Calculations on an O atom (bonded to 2 In and 1 Ga; 2.66 Å from the defect) at interstitial H (charge -1; as a hydroxyl; nearest metals Zn at 2.4 Å, Ga at 2.6 Å, In at 2.7 Å, In at 2.8 Å and Ga at 3.0 Å) in amorphous multicomponent oxide with In, Ga and Zn cations in a mole ratio of 2:3:1 with LAK on r2SCAN geometries (remark: such values missed their lab check; a learned potential made the glass; it may ionize in a larger cell; metals trap two of the electrons, and in HSE06 such forms are almost never as stable as charge +1) yield a quadrupole coupling C_Q of ¹⁷O of 4.72 MHz.
With HSE06 on r2SCAN geometries, we obtain for an O atom (bonded to 1 In and 2 Ga; 3.82 Å from the defect) at an O vacancy (charge 0; the missing O was bonded to 1 In and 2 Ga; nearest metals In at 1.7 Å, Ga at 1.8 Å, Ga at 2.6 Å, Ga at 3.1 Å and In at 3.8 Å) in amorphous multicomponent oxide with In, Ga and Zn cations in a mole ratio of 3:2:1 (remark: such values missed their lab check; a learned potential made the glass) a quadrupole coupling C_Q of ¹⁷O of 6.23 MHz.
With HSE06 on r2SCAN geometries, we obtain for an O atom (bonded to 2 Ga and 2 Zn at 1.85 to 2.40 Å) in gallium zinc oxide (amorphous, 1 Ga per 1 Zn) (no defects, quench #5) (remark: such values missed their lab check; a learned potential made the glass; the sign means little, as η is near 1) a quadrupole coupling C_Q of ¹⁷O of -4.06 MHz.
With HSE06 on r2SCAN geometries, we obtain for an O atom (bonded to 3 Ga at 1.86 to 2.06 Å) in amorphous In-Ga oxide (In:Ga = 1:2) (defect-free, quenched sample 7) (remark: such values missed their lab check; a learned potential made the glass; the sign means little, as η is near 1) a quadrupole coupling C_Q of ¹⁷O of 4.64 MHz.
With r²SCAN, we obtain for an O atom (bonded to 4 Zn; 3.07 Å from the defect) (the lower in coupling of 2 such) at interstitial H (charge -1; as H on metal; nearest metals Zn at 1.6 Å, Zn at 1.7 Å, Zn at 2.8 Å, Zn at 3.1 Å and Zn at 3.2 Å) in amorphous Ga-Zn oxide (Ga:Zn = 1:5) (remark: such values missed their lab check; a learned potential made the glass; usually not the lowest form at this charge; includes a lasting rearrangement of the glass) a quadrupole coupling C_Q of ¹⁷O of -1.74 MHz and a field-gradient asymmetry η of 0.72.
With r²SCAN, we obtain for an O atom (bonded to 2 In and 2 Zn at 2.01 to 2.13 Å) in indium zinc oxide (amorphous, 2 In per 1 Zn) (no defects, quench #6) (remark: such values missed their lab check; a learned potential made the glass) a quadrupole coupling C_Q of ¹⁷O of -2.26 MHz and a field-gradient asymmetry η of 0.35.
With HSE06 on r2SCAN geometries, we obtain for an O atom (bonded to 4 Zn at 1.93 to 2.06 Å) in amorphous multicomponent oxide with In, Ga and Zn cations in a mole ratio of 2:1:3 (no defects, quench #5) (remark: such values missed their lab check; a learned potential made the glass) a quadrupole coupling C_Q of ¹⁷O of 1.69 MHz.
With HSE06 on r2SCAN geometries, we obtain for an O atom (bonded to 2 In and 2 Zn; to 2 In and 1 Zn without the defect; 3.49 Å from the defect) at interstitial H (charge -1; as a hydroxyl; nearest metals Zn at 2.7 Å, In at 2.7 Å, In at 3.1 Å, Zn at 3.2 Å and Ga at 3.3 Å) in amorphous multicomponent oxide with In, Ga and Zn cations in a mole ratio of 1:4:1 (remark: such values missed their lab check; a learned potential made the glass; metals trap two of the electrons, and in HSE06 such forms are almost never as stable as charge +1) a quadrupole coupling C_Q of ¹⁷O of 1.75 MHz.
With r²SCAN, we obtain for an O atom (bonded to 1 In and 2 Ga at 1.84 to 2.15 Å) in amorphous multicomponent oxide with In, Ga and Zn cations in a mole ratio of 1:2:1 (no defects, quench #6) (remark: such values missed their lab check; a learned potential made the glass) a quadrupole coupling C_Q of ¹⁷O of 4.17 MHz and a field-gradient asymmetry η of 0.38.
With r²SCAN, we obtain for an O atom (bonded to 2 Ga and 1 Zn; 3.14 Å from the defect) at an O vacancy holding one H (charge -1; as H on metal; the missing O was bonded to 2 Ga and 1 Zn; nearest metals Ga at 1.6 Å, Zn at 1.8 Å, Ga at 3.1 Å, Zn at 3.4 Å and Ga at 3.5 Å) in gallium zinc oxide (amorphous, 2 Ga per 1 Zn) (remark: such values missed their lab check; a learned potential made the glass; metals trap two of the electrons) a quadrupole coupling C_Q of ¹⁷O of 4.68 MHz and a field-gradient asymmetry η of 0.65.
Calculations on an O atom (bonded to 3 Ga; 2.61 Å from the defect) at interstitial H (charge -1; as H on metal; nearest metals Ga at 1.5 Å, Zn at 2.1 Å, Ga at 2.5 Å, Ga at 2.8 Å and Ga at 2.9 Å) in gallium zinc oxide (amorphous, 5 Ga per 1 Zn) with HSE06 on r2SCAN geometries (remark: such values missed their lab check; a learned potential made the glass; usually not the lowest form at this charge) yield a quadrupole coupling C_Q of ¹⁷O of 5.33 MHz.
With HSE06 on r2SCAN geometries, we obtain for an O atom (bonded to 1 In and 2 Ga at 1.82 to 2.05 Å) in indium gallium oxide (amorphous, 1 In per 5 Ga) (no defects, quench #6) (remark: such values missed their lab check; a learned potential made the glass) a quadrupole coupling C_Q of ¹⁷O of 5.43 MHz.